DFT results

Task: estimate the PBEsol+D3(BJ) result for SrCdS₂O₈ (R-3, no. 148).
Answer: energy of formation -2.0 eV per atom

Q: What does vdW-DF2 give for Ba₂InBiO₆ (Fm-3m, no. 225)?
A: The energy of formation is -2.2 eV per atom.

Q: What does PET-OMat-S (machine-learned potential) give for Zn2SeTe (Pmc21)?
A: The energy of formation is -0.6 eV per atom.

Task: estimate the WC result for In₂BiSbTe₄ (P2/m, no. 10) (remark: doubtful: it includes the strain energy of another functional's geometry).
Answer: energy of formation -0.2 eV per atom

Q: What does GAM give for RbNaZn₂Sb₂ (P-3m1, no. 164)?
A: The energy of formation is -0.2 eV per atom.

Task: estimate the r2SCAN result for MgZnAl (F-43m, no. 216).
Answer: energy of formation 0.0 eV per atom

Q: What does LDA give for MgCd₂ZnS₄ (Pm, no. 6)?
A: The energy of formation is -0.9 eV per atom.

Task: estimate the r2SCAN+D3(BJ) result for Ti₂Al (P6₃/mmc, no. 194).
Answer: energy of formation -0.4 eV per atom

Task: estimate the r2SCAN result for Ga₂AlPN₂ (P3m1, no. 156).
Answer: energy of formation -0.5 eV per atom

Task: estimate the r2SCAN+D3(BJ)-ATM result for K2ThSnSeS3 (Pm) (remark: doubtful: it includes the strain energy of another functional's geometry).
Answer: energy of formation -1.6 eV per atom

Q: What does LDA give for HfSn₂S₅Se (P3m1, no. 156)?
A: The energy of formation is -0.9 eV per atom.

Task: estimate the vdW-DF-C09 result for WTaNbRu₃ (P4mm, no. 99) (remark: doubtful: it includes the strain energy of another functional's geometry).
Answer: energy of formation -0.1 eV per atom